DFT results

- hydroxylated anatase TiO2(001), with 4.7 terminal OH per nm², Zr atom (in C8H26N4Zr; bonded to 4 N, and to 2 O of the surface) of reacted Zr(NMe2)4 (turned into C8H26N4Zr (with H2 from the slab, on O)), coverage 0.78 per nm²: r2SCAN on r2SCAN+rVV10 geometries (remark: the real surface's full reconstruction is left out; other products may be lower) Zr Bader charge (ground state) 2.49 e, atoms-in-molecules (AIM) charge on Zr with the core vacancy present and its charge counted 2.44 e, ΔN_Bader of the adsorbate (core-hole state minus ground state, overestimates charge transfer) 0.27
- amorphous oxide of In and Ga in the atomic ratio 3:1, O atom (bonded to 3 In and 1 Ga; 2.86 Å from the defect) at an O vacancy (charge 0; the missing O was bonded to 4 In; nearest metals In at 1.7 Å, In at 2.3 Å, In at 2.6 Å, In at 2.7 Å and Ga at 2.9 Å): HSE06 on r2SCAN geometries (remark: such values missed their lab check; a learned potential made the glass; it may ionize in a larger cell) ¹⁷O NMR quadrupolar coupling parameter C_Q 3.59 MHz
- Zn₂SiO₄ (amorphous), reaction Si-O + CH3OH → Si-OCH3 + H-O of one molecule with one Si-O bond, for cleavage of one typical Si–O bond of length 1.62 Å, Si center bound to 4 O, departing O bound to 1 Si and 2 Zn, angles at O of 120° and 141° to the bond: transition-state theory on r2SCAN+rVV10 (remark: not checked against measurements; a learned potential made the glass; other bonds change too; the search is unsure in glasses with a metal; includes the molecule's move from another atom, where it may react more easily; rough, as the saddle's unstable mode wasn't resolved; leaves out any barrier to the bond's final parting; no tunnelling or back reaction) log10 rate coefficient (s⁻¹, molecule already at the bond, 400 °C) 12.3, log10 rate coefficient (s⁻¹, molecule already at the bond, 900 °C) 12.5
- Nb2N (P-31m), interstitial Li: r2SCAN meta-GGA q_Bader(Li) 0.74 e, local magnetic moment on Li 0 μ_B, Ω_rel 6.2 Å^3, shortest lithium-nitrogen distance 2.24 Å, shortest lithium-niobium distance 2.25 Å
- a Si dangling bond (backed by one Ge, one O and one Si) near the interface of HfO2/SiO2 on Si0.5Ge0.5(001) strained to Si, 0.4 Å into the Si0.5Ge0.5 from interface 4, the lower (001) face of Si0.5Ge0.5 against SiO2, total charge 0, reaction: Si-H + H′2 → Si-H′ + HH′: r2SCAN+rVV10 (remark: one path at one site in one model; the same calculation in HSE06 missed its lab check) forward barrier height 2.32 eV
- reaction [Cu(iPr-amd)]2(g) → 2 Cu(s) + 15/2 C(s) + 2 N2(g) + 17/2 CH4(g), iPr-amd: N,N'-diisopropylacetamidinate: optB88-vdW//rev-vdW-DF2 (remark: this method missed its lab check, putting depositions too far uphill) ΔEel for the reaction -4.13 eV, ΔG at 200 °C with each gas at 1 bar -11.24 eV, ΔG at 300 °C with each gas at 1 bar -12.54 eV, ΔG at 400 °C with each gas at 1 bar -13.82 eV
- aluminum (Fm3̄m, No. 225), W diffusing by the vacancy mechanism, on the Al sublattice, in a pair with one Al vacancy: optB86b-vdW on r2SCAN geometries (remark: the same calculation in r2SCAN missed its lab check on differences between solutes) activation energy of diffusion with equilibrium vacancies 2.91 eV, diffusion activation energy at constant vacancy concentration 2.38 eV
- chlorine diffusion in the Ir lattice: DFT (PBEsol) (remark: the same calculation in r2SCAN missed its lab check) E(substitutional Cl) − E(most stable Cl state there) 0.00 eV, ΔE(Cl_Ir–V_Ir) vs. the lowest-energy Cl configuration there 0.20 eV
- zinc blende gallium phosphide (F4̄3m, No. 216), Si_P, charge -1, atom: Ga with 1 Si at 2.35 Å and 3 P at 2.37 Å, 2.3 Å from the defect: r2SCAN meta-GGA net Bader charge on Ga in the ground state 0.56 e, Ga Bader charge variation ΔQ with respect to the perfect lattice -0.24 e
- aqueous Ga-O scission with HF₂⁻ as the etching species (GaCl₂(H₂O)-OGa(OH)₂(H₂O) cluster for Ga₂O₃), 3 additional explicit water molecules, 1 M etchant, pathway in which the metal first binds the incoming group: LC-ωPBE-D3(BJ)/SMD//B3LYP-D4 (remark: this method missed its lab check; includes the metal's uptake of water; the metal may hold too few waters; forms with a further bridge, which can be much lower, were left out) relative Gibbs energy of the pre-reactive complex (25 °C, separated reactants as zero) -1.5 kJ/mol, ΔG of TS1 for Ga-F bond formation at 25 °C with respect to the separate reactants 24.5 kJ/mol, ΔG(INT1) at 25 °C relative to separated reactants (scissile bond intact, incoming non-water ligand coordinated to the metal) -5.0 kJ/mol, free energy of the second transition state (Ga–F bond formation and hydrogen transfer) with respect to the isolated reactants at 25 °C 7.1 kJ/mol, Gibbs free energy of the second intermediate (bond intact, new non-water ligand on the metal) relative to the separated reactants at 25 °C -11.4 kJ/mol, free energy of the third transition state (Ga-O bond breaking) with respect to the isolated reactants at 25 °C 19.1 kJ/mol
- single Cr adatom on monolayer h-BN: HSE06+D3(BJ)//r2SCAN+rVV10 (remark: the same calculation in r2SCAN+rVV10 missed its lab check on metal adatoms) adatom binding energy relative to the free atom (negative = bound) -0.337 eV
- methylated silica glass (SiCOH) with three Si atoms per methyl group (simulation cell Si₃₀C₁₀O₅₅H₃₀), one HCl molecule, at one supercell's bottleneck, with a closest H–O contact of 1.76 Å and its centre 1.07 Å from the nearest atom of the empty host: rev-vdW-DF2 on r2SCAN+rVV10 geometries (remark: not checked against measurements; the glass is a bond-switching model; one of the path's saddles is unconfirmed, so the barrier may be too low; the top is approximate, as no saddle converged) ETS − E_gas for permeation (TS: highest point of the easiest path through the glass, gas: free-gas reference state) 0.22 eV, energy barrier for diffusion along the easiest path through the glass (highest point minus lowest-energy site) 0.64 eV
- amorphous InGaZnO₄ surface with 6.9 OH groups per nm², band of the antisymmetric deformation of CH3 bonded to Si (4 modes per cell) at the reacting site after the step O-H* + O-SiMe2(NMe2)* → (O)2SiMe2* + HNMe2 (earlier: SiMe2(NMe2)2 binds at O-H and loses NMe2 as HNMe2), cell covering 1.2 square nanometres: DFT (PBEsol) (remark: not checked against measurements; one small patch, and a learned potential made the glass; the product may have lower forms; rough, from few k-points) IR intensity per cell summed over both in-plane directions 18 km/mol
- a-In–Ga–Zn–O with cation ratio In:Ga:Zn = 2:1:3, In atom (bonded to 6 O; 3.97 Å from the defect) at an O vacancy holding one H (charge +1; as H on metal; the missing O was bonded to 2 In and 1 Ga; nearest metals In at 2.1 Å, In at 2.3 Å, Ga at 2.7 Å, Zn at 3.0 Å and Ga at 3.2 Å): LAK on r2SCAN geometries (remark: such values missed their lab check, which had only other elements; a learned potential made the glass; includes a lasting rearrangement of the glass) quadrupole coupling constant C_Q of ¹¹⁵In 358 MHz
- short-circuited asymmetric capacitor of tetragonal BaTiO₃ (001) (P4mm) on SrRuO₃(001) with SrO termination, topped by Ag(001), slab of 17 cation planes, TiO₂-terminated, cubic perovskite SrRuO₃ and fcc Ag strained to fit the film, sharp single-domain model, P directed toward the bottom interface, planes indexed from the top: r2SCAN+rVV10 (remark: not checked against measurements) N(EF) in cation plane 1 0.065 per eV per cation, N(EF) in cation plane 2 0.0023 per eV per cation, N(EF) in cation plane 3 0.012 per eV per cation, N(EF) in cation plane 4 0.00014 per eV per cation, N(EF) in cation plane 5 0.0092 per eV per cation, N(EF) in cation plane 6 0.00010 per eV per cation
- wurtzite gallium nitride, Li_Ga–Mn_Ga complex, charge +1, spin 1/2, about Cs symmetry, nucleus: N with 3 Ga at 1.94 Å, 5.13 Å from the atom with the most spin: PBEsol on HSE06 geometries (remark: the ground state is unsure; may not be the lowest state of this charge; may be spin-contaminated) isotropic hyperfine parameter A_iso of ¹⁴N -16.5 MHz, dipolar hyperfine coupling T of ¹⁴N (A∥ = A_iso + 2T) -24.4 MHz, e²Qq/h (¹⁴N) 2.21 MHz, Voronoi spin population of the atom -0.534 electrons
- Si solute diffusion along the fcc-Rh Σ7 (321)/[1̄11] symmetric tilt GB: RPBE (remark: the same calculation in r2SCAN missed its lab check; may depend on the cell's width) activation energy in the easiest direction minus the bulk value -0.68 eV, minimum Qgb plus segregation energy, relative to lattice diffusion -1.52 eV
- α-cristobalite SiO₂(101) surface with a single-silanol density of 4.9 nm⁻², reaction O-Fe(C5H5)* + H2 → O-FeH* + CpH (co-reactant's ligand exchange; following O-H* + FeCp2 → O-Fe(C5H5)* + CpH; the grafted Fe is bonded to one O and one OH of the surface), cell cross-section 1.63 nm² parallel to the surface: transition-state theory on HSE06-D3(BJ)//r2SCAN+rVV10 (remark: r2SCAN+rVV10 missed its lab check on barriers; the products lie above the transition state) decadic logarithm of the rate per available site in 1/s, from the gas phase over the barrier, at 1 Torr and 100 °C -11.1, decadic logarithm of the rate per available site in 1/s, from the gas phase over the barrier, at 1 Torr and 200 °C -8.0, decadic logarithm of the rate per available site in 1/s, from the gas phase over the barrier, at 1 Torr and 300 °C -6.0, decadic logarithm of the rate per available site in 1/s, from the gas phase over the barrier, at 1 Torr and 400 °C -4.6
- a-In–Ga–Zn–O with cation ratio In:Ga:Zn = 2:3:1, Zn atom (neighbours O at 1.96, 1.99, 2.04 and 2.07 Å; nearest metal Ga at 2.62 Å; 3.15 Å from the defect) at an O vacancy holding one H (charge 0; as H on metal; the missing O was bonded to 3 In; nearest metals In at 2.0 Å, In at 2.1 Å, Ga at 2.4 Å, In at 2.6 Å and Ga at 3.1 Å): r2SCAN meta-GGA (remark: not checked against measurements; a learned potential made the glass; it may ionize in a larger cell; the isotropic part lacks core polarization; this form is never the stable one in HSE06) a_iso(⁶⁷Zn) 52.1 MHz, principal value of A(⁶⁷Zn) with the smallest magnitude 41.6 MHz, intermediate-magnitude principal value of the ⁶⁷Zn hyperfine tensor 48.6 MHz, principal ⁶⁷Zn hyperfine coupling constant of largest magnitude 66.1 MHz
- reaction Ti(CH3NCH2)(N(CH3)2)2(Cp)* → Ti(N(CH3)2)2(Cp)* + CH3NCH2* on Si/Ti-terminated C54-TiSi2(131) (axes a < b < c): harmonic transition-state theory on rev-vdW-DF2 (remark: this method missed its lab check on barriers; the barrier may be too low, as DFT didn't follow the whole path; an earlier saddle may be higher) log10 of the reverse rate constant in s⁻¹ at 300 °C, per site at unit coverages -4.4
- surface reaction Si₃H₈* + Br* → SiH₃SiH₂SiH₂* + HBr* on an Mo/Si-terminated tetragonal MoSi₂(110) slab: harmonic transition-state theory on rev-vdW-DF2 (remark: this method missed its lab check on barriers; an adsorbate has partly split) log10 of the forward rate coefficient in s⁻¹ per surface site at 200 °C, for unit coverages of the reactants 1.4, log10 of the forward rate coefficient in s⁻¹ per surface site at 300 °C, for unit coverages of the reactants 3.5, log10 of the forward rate coefficient in s⁻¹ per surface site at 400 °C, for unit coverages of the reactants 4.9
- a-In–Ga–Zn–O with cation ratio In:Ga:Zn = 1:3:6, H atom (neighbours Zn at 1.64 Å (which has 3 O), Zn at 1.68 Å (3 O); nearest O at 2.86 and 2.88 Å) at an O vacancy holding two H (charge +2; as one H on metal and a hydroxyl; the missing O was bonded to 4 Zn; nearest metals Zn at 1.8 Å, Zn at 2.1 Å, Zn at 2.7 Å, Zn at 2.9 Å and Ga at 3.5 Å): LAK on r2SCAN geometries (remark: such values missed their lab check, which had only other elements; a learned potential made the glass) nuclear quadrupole coupling constant C_Q of ²H 0.067 MHz, electric-field-gradient (EFG) asymmetry η 0.42
- substitutional H on an O site in amorphous indium gallium oxide (In/Ga = 1/1), site-averaged: r2SCAN + transition-state theory (remark: a learned potential made the glass; not checked against measurements; in r2SCAN it would probably ionise first at some sites; leaves out hops that are too fast for the theory, which lowers the mean) log10 of the hop rate (s⁻¹) for the lowest-barrier H jump between metal atoms, charge state +1, 400 °C 1.7
- amorphous oxide of In and Zn in the atomic ratio 1:5, O atom (of a hydroxyl; neighbours Zn at 1.93 Å (which has 4 O), Zn at 1.97 Å (4 O); H at 0.982 Å; 0.98 Å from the defect) at interstitial H (charge +1; as a hydroxyl; nearest metals Zn at 2.4 Å, Zn at 2.6 Å, Zn at 2.6 Å, Zn at 2.8 Å and Zn at 2.9 Å): LAK ΔSCF on r2SCAN geometries (remark: a learned potential made the glass; includes a lasting rearrangement of the glass; without the cell's charged background, about 0.2 eV higher per unit of positive charge) O 1s XPS binding energy shift vs. the mean over O atoms in the defect-free film 0.90 eV
- adsorbed AlH(CH₃)₂Cl on Al/Ru-terminated RuAl(110): rev-vdW-DF2 (remark: some starts fell apart, so it may be short-lived) nearest surface Ru distance from adsorbate Al 2.61 Å, shortest adsorbate-surface Al-Al bond length 2.73 Å, nearest surface Ru distance from adsorbate C 2.50 Å, nearest surface Ru distance from adsorbate Cl 2.57 Å, nearest surface Al distance from adsorbate Cl 2.58 Å, nearest surface Ru distance from adsorbate H 1.77 Å
- (101) ZnF₂ surface, reaction Zn(acac)* + F* + Sn(acac)2(g) → Zn(acac)2* + SnF(acac)(g) at a top Zn atom (originally bonded to 5 F), simulation cell with a 1.32 nm² cross-section parallel to the surface: ωB97M-V//r2SCAN+rVV10 (remark: not checked against measurements; a state may be metastable) energy of reaction for ligand uptake -0.44 eV
- amorphous Ga-Zn oxide (Ga:Zn = 1:1), O atom (bonded to 2 Ga and 1 Zn at 1.88 to 1.94 Å), defect-free, quenched sample 5: HSE06 on r2SCAN geometries (remark: such values missed their lab check; a learned potential made the glass) ¹⁷O NMR quadrupolar coupling parameter C_Q 5.07 MHz
- zinc blende gallium arsenide, Sb_Ga, energetically preferred configuration in each charge state: r2SCAN meta-GGA (0/+1) thermodynamic transition level above the valence band edge 0.84 eV, pressure coefficient of ε(+1/0) − EV 18 meV/GPa, pressure dependence of the (+1/0) level depth below EC, d(EC − ET)/dP 92 meV/GPa
- wurtzite-phase AlN(0001) layer between two nickel (001) contacts held at the same potential, 8-cation-plane slab, fcc Ni epitaxially strained to the slab, atomically abrupt contacts, no domain walls: RPBE on r2SCAN+rVV10 geometries (remark: the same calculation in r2SCAN+rVV10 missed its lab check; the electrode is strained by up to 5.8%; includes any change in the interface's bonding) ΔφBn on switching P from pointing toward the electrode to pointing away from it -0.12 eV
- m-hafnia, Hg_Hf, charge -3, spin 1/2, about C1 symmetry, nucleus: O with 3 Hf at 2.06 to 2.12 Å, 2.39 Å from the atom with the most spin: HSE06 hybrid DFT (remark: this charge is never the stable one) Np↑ − Np↓ in the atom's PAW sphere 0.036 electrons
- amorphous oxide of Ga and Zn in the atomic ratio 1:5, O atom (neighbours Ga at 1.87 Å (which has 4 O), Zn at 1.96 Å (4 O), Zn at 1.99 Å (4 O), Ga at 2.21 Å (5 O)), melt-quench model no. 6, without defects, 1 eV smearing, energy calibration from the experimental ZnO peak position: r2SCAN with half a core hole (remark: such values missed their lab check; a learned potential made the glass) rising-edge energy at 0.25 Mb in the O K-edge absorption spectrum 532.27 eV, E_centroid (O K-edge XAS, 528–548 eV) 538.91 eV, O K-edge XAS peak position (1st of 3 peaks) 537.0 eV, O K-edge XAS peak position (peak 2 of 3) 540.5 eV, photon energy at the 3rd of 3 O K-edge absorption maxima 545.9 eV
- aqueous-phase silicon–nitrogen bond hydrolysis assisted by H₃PO₄ in silicon nitride modeled as the Si(NH₂)₂F-NH₂ cluster, 1 M etchant, 3 more waters treated explicitly, associative channel: LC-ωPBE-D3(BJ)/SMD//B3LYP-D4 (remark: this method missed its lab check; the change with temperature is unreliable; another of the molecules may react from a side branch more easily; ωB97M-V's Si-N barriers are far below those from measured etch rates) base-10 logarithm of the per-bond Eyring rate in s⁻¹ at 80 °C and an etchant concentration of 1 mol L⁻¹ 5.5, base-10 logarithm of the per-bond Eyring rate in s⁻¹ at 160 °C and an etchant concentration of 1 mol L⁻¹ 6.8